Simulation summary

Q: What does r2SCAN meta-GGA give for MgPd2Au(1 0 0) surface [#139]?
A: The surface formation energy is 1.42 J m⁻².

Task: estimate the r2SCAN meta-GGA result for the (113) surface of NdNi2Sn2 [P4/nmm] (no spin).
Answer: surface formation energy 1.27 J m⁻²

Task: estimate the r2SCAN meta-GGA result for PbTi2SnO6(0 0 1) surface [#38] (remark: may be polar).
Answer: surface formation energy 0.62 J m⁻²

Q: What does r2SCAN meta-GGA give for the (010) surface of MoCr2C [Cmcm] (no spin)?
A: The surface formation energy is 2.79 J m⁻².